Computed values

When a neutral As-on-S antisite (next to 2 As and 1 In) in a sheet of AsInS$_{3}$ (20-atom host supercell) is calculated with PBEsol, the calculated largest spacing between adjacent energy levels near the Fermi level is 0.998 eV and the calculated HOMO-LUMO energy gap ΔE$_{HL}$ is 0.000 eV.
We ran AM05 on CaF$_{6}$NaY in P3, No. 143 and found that its calculated largest spacing between adjacent energy levels near the Fermi level is 7.800 eV and its calculated HOMO-LUMO energy gap ΔE$_{HL}$ is 7.800 eV.